First-principles data

Compound & Method & Remark & Nearest-neighbor Pt distance at the step foot [Å] & Adatom Bader charge at the step's foot [e] & Magnitude of the Hirshfeld spin moment at the step's foot [Bohr magnetons] \\
\hline
a single Hf adatom at an A step (with a square microfacet) of Pt(111) & DFT-PBEsol & the adatom is metastable, as it's lower once it enters or rearranges the surface & 2.54 & 1.67 & 0.00 \\